Q: What does HSE06 hybrid DFT give for I replacing S in CdI2-type hafnium disulfide?
A: The nearest-neighbour distance d_NN of I (neighbour: Hf), charge +1 is 2.94 Å, the off-centre displacement of the I atom at charge +1 is 0.35 Å, the nearest-neighbour distance d_NN of I (neighbour: Hf), charge 0 is 2.93 Å and the off-centre displacement of the I atom at charge 0 is 0.33 Å.